Computed values

reaction Al(CH3CH(CH2)CH3)2(acac)* → Al(CH3CH(CH2)CH3)2* + acac* on Al-terminated NiAl(100), acac: acetylacetonate / rev-vdW-DF2 (remark: this method missed its lab check; only an estimate, as no saddle converged) / transition-state energy relative to the adsorbed reactant 1.05 eV / transition-state energy relative to the gas-phase reactant -2.38 eV
substitutional Zn on Si sites at the (131) twin boundary of C54-TiSi2, substituting on the most compressed Si site, one solute atom per 0.73 nm², with a the shortest axis and c the longest / DFT (r2SCAN) (remark: not checked against measurements) / ΔE_seg from a substitutional site in bulk TiSi2 (negative = attractive) -0.20 eV
rocksalt TaC (#225), Cu substituting for Ta next to a Ta monovacancy, at the energy minimum of the migration path / DFT (r2SCAN) (remark: a rival form or path lies close; not checked against measurements) / trace of the relaxation volume tensor -2.7 Å³
Ti_2/β-Si3N4(10-10) with surface NH2 and NH densities of 4.5 and 4.5 nm⁻², respectively, lowest-energy isomer identified, without surface reaction / r2SCAN+rVV10 (remark: this method missed its lab check; may include a change of the surface itself; rests on an intact structure that is metastable against reacting with the surface; the flat form isn't level) / binding energy per atom relative to isolated adatoms (positive = bound) 0.47 eV / single-atom removal energy, referenced to an isolated adatom on the surface 0.93 eV
single Sn adatom on bare CoSi2(111), ending in a Si-Co-Si trilayer / transition-state theory on RPBE with r2SCAN+rVV10's prefactor (remark: the same calculation in r2SCAN+rVV10 missed its lab check on barriers) / Γ_hop per path in the easiest direction at 25 °C 22 s⁻¹ / Γ_hop per path in the easiest direction at 100 °C 3500 s⁻¹ / Γ_hop per path in the easiest direction at 250 °C 1.1e+06 s⁻¹ / Γ_hop per path in the easiest direction at 400 °C 2.8e+07 s⁻¹
amorphous In-Zn mixed oxide with a molar In-to-Zn ratio of 1:1, Zn atom (bonded to 4 O; 3.26 Å from the defect) at an O vacancy with one H 4.2 Å away (charge +1; as H on metal; the missing O was bonded to 3 In and 1 Zn; the metals nearest to the vacant site are In at 2.0 Å, In at 2.3 Å, In at 2.5 Å, Zn at 2.6 Å and Zn at 2.6 Å) / HSE06 on r2SCAN geometries (remark: such values missed their lab check; a learned potential made the glass) / zinc-67 quadrupolar coupling C_Q -20.6 MHz
hydrolysis of the Si–N bond in the SiCN cluster model SiF3-N(CH3)2 by H2O in aqueous solution, 3 additional explicit water molecules, pure water, associative mechanism / r2SCAN-D4/SMD//B3LYP-D4 (remark: this method missed its lab check; in ωB97M-V/SMD it lies below a neighboring minimum, so is no barrier from that side; a structure keeps a stray imaginary mode) / G_rel of the 2nd TS (H transfer, 25 °C, reference: reactants at infinite separation) 15.0 kJ/mol
H_i in a-Sn-Zn-O (Sn:Zn = 1:2), averaged over O sites with 1 Sn + 3 Zn neighbours / DFT (r2SCAN) (remark: a learned potential made the glass; not checked against measurements) / energy relative to the average O site, charge +1 0.02 eV
4H-SiC (#186), Mg substituting for Si next to interstitial C, most stable configuration of each charge state / hybrid DFT (HSE06) (remark: not checked against measurements) / ΔE_f (q = 0) at a hydrostatic volume change ΔV/V_0 = -1.5% 379 meV / ΔE_f (q = 0) at a hydrostatic volume change ΔV/V_0 = +1.5% -374 meV / change in defect formation energy at +2% biaxial strain in the (001) plane for charge state 0 -958 meV / ΔE_form (-1% strain, uniaxial stress ∥ [100], q = 0, most stable orientation) 113 meV / ΔE_form (+1% strain, uniaxial stress ∥ [100], q = 0, most stable orientation) -301 meV
single N atom adsorbed on Nb(110) / transition-state theory on r2SCAN+rVV10 (remark: this method missed its lab check on barriers) / Γ_hop per path in the easiest direction at 25 °C 1.7e-09 s⁻¹ / Γ_hop per path in the easiest direction at 100 °C 3.7e-05 s⁻¹ / Γ_hop per path in the easiest direction at 250 °C 3.4 s⁻¹ / Γ_hop per path in the easiest direction at 400 °C 1900 s⁻¹
shorted metal/ferroelectric/metal capacitor with a tetragonal PbTiO3 (001) film (space group P4mm) between a SrO-ended SrRuO3(001) bottom contact and an Au(001) top contact, 17 cation planes thick, ending in TiO2, cubic perovskite SrRuO3 and fcc Au strained to fit the film, abrupt single-domain model, polarized away from the top interface, reached by spontaneous reversal from the opposite polarity, at the interface that the polarization points toward / r2SCAN+rVV10 (remark: not checked against measurements; the top electrode is strained by up to 5.7%; the film reconstructed here) / number of contacts per unit area between film Ti and electrode O atoms 6.6 per nm² / length of the shortest contact between titanium in the film and oxygen in the electrode 1.80 Å / interatomic distance averaged over Ti(film)···O(electrode) contacts 1.80 Å / number of contacts per unit area between film O and electrode Sr atoms 26.6 per nm² / length of the shortest contact between oxygen in the film and strontium in the electrode 2.97 Å / interatomic distance averaged over O(film)···Sr(electrode) contacts 2.97 Å
HfZrO4 (Pc), W on Hf's site next to Y on Hf's site, an ordered alloy, in its lowest form at each charge / DFT (r2SCAN) (remark: the supercell may bias an open shell's anisotropy; not checked against measurements) / biaxial strain coefficient of the formation energy, (001) plane, tensile strain positive, charge state q = 0 -45 meV/% / slope of defect formation energy vs. axial tensile strain, uniaxial stress in the [100] direction, q = 0 -10 meV/%
Au-doped Σ3 (112)[1-10] symmetric tilt grain boundary of fcc Cu, solute coverage of one atom per 0.63 nm² / DFT (r2SCAN) (remark: only its sign was checked against measurements) / Rice-Wang change in cleavage work per impurity atom (negative when embrittling), impurity left in place on cleavage -0.31 eV / change in ideal work of separation per area, solute remaining where cleavage leaves it -0.08 J/m²
cubic BN, Mg substituting for B, spin-polarized, total moment 1 μB at charge state 0 and 0 μB at charge state -1 / HISS (remark: such values missed their lab check) / vertical emission energy for recombination of a conduction band electron with the defect in charge state 0 5.15 eV / vertical excitation energy from the VBM to the defect level, initial charge state 0 1.51 eV
aqueous conversion of [Mn(C2H3O2)2(H2O)3] (distorted octahedral, sextet, ligand bound by 3 carboxyl O) to [Mn(C2H3O2)2(H2O)2] (octahedral, sextet, ligand bound by 4 carboxyl O), balanced by liquid water; ligand, in any protonation state: acetate / r2SCAN-D4/SMD//B3LYP-D4 with no outer waters (remark: not checked against measurements) / standard Gibbs energy change (ΔG°, 25 °C) 4.6 kJ/mol
Si on C's site near the interface of SiO2 on 4H-SiC(11-20), 3.8 Å into the 4H-SiC from interface 1, at a site bonded to 4 Si, Fermi level at the VBM of 4H-SiC, against Si and graphite / HISS (remark: one site in one model; not checked against measurements) / E_f (q = +2) 4.04 eV / E_f (q = +1) 3.95 eV / E_f (q = 0) 4.40 eV